Simulation summary

gas-phase ion-pair formation e⁻ + GaMe(NMe2)2 → GaMe(NMe2)⁺ + NMe2⁻ + e⁻ by r2SCAN-D4//ωB97X-D3(BJ) (remark: not checked against measurements) => thermochemical threshold energy at 0 K 8.71 eV
gas-phase dissociative ionization e⁻ + Mo(EtCp)(CO)2(NO) → Mo(EtCp)(CO)2 + NO⁺ + 2 e⁻ by B2GP-PLYP-D3(BJ)//ωB97X-D3(BJ) (remark: not checked against measurements) => thermochemical threshold energy at 0 K 13.34 eV
gas-phase dissociative electron attachment e⁻ + Hf(OMe)4(NCMe) → Hf(OMe)3(NCMe) + OCH3⁻, NCMe: acetonitrile by B2GP-PLYP-D3(BJ)//ωB97X-D3(BJ) (remark: not checked against measurements) => thermochemical threshold energy at 0 K 2.88 eV
the gas-phase ion-pair formation e⁻ + Hnacnac → CH3NC(CH3)CHCCH3⁺ (rearranged) + NHMe⁻ + e⁻, parent molecule: N,N'-dimethyl-2,4-pentanediimine (enamine) by ωB97M-V//ωB97X-D3(BJ) (remark: not checked against measurements) => thermochemical threshold energy at 0 K 9.10 eV